DFT results

At the DD-r2SCAN level, Ti substituting for Ga complexed with an O monovacancy in monoclinic gallia (6 O around the Ga site (mean 2.00 Å) and 3 Ga around the O site (mean 1.87 Å), M = 1 μ_B for charge +2, 0 μ_B for charge +1, charge +2 in its metastable form) (remark: one charge is never the lowest (negative U); the pair isn't bound at some charges; the host also self-traps holes; such values missed their lab check) shows a vertical emission energy if radiative (hole capture at charge +1) of 1.06 eV and a vertical photoionization energy (hole release from charge +2) of 3.94 eV.